{"formula": "Y,P-codoped polar orthorhombic HfO₂ (Pca2₁) with 3.12% Y and 3.12% P on the cation sites", "case": "stress-free, one quasi-random Hf30YPO64 cell, lowest unconstrained path found for polarization reversal in 32 formula units", "xc": "r²SCAN+rVV10", "remark": "not checked against measurements; its saddle is one of uniform reversal", "ferroelectric switching barrier [meV per formula unit]": 22.9}